| Formula | Case | Functional | Remark | Shortest bond from adsorbate Br to surface Ru [Å] | Largest change in Br-Br bond length on adsorption [Å] |
|---|---|---|---|---|---|
| Br2 on (1×1)-H/Ru(0001), H at fcc sites | non-dissociative adsorption, θ = 0.99 nm⁻² | r²SCAN+rVV10 | at best metastable, as a reacted form is lower in r2SCAN+rVV10 | 3.34 | 0.088 |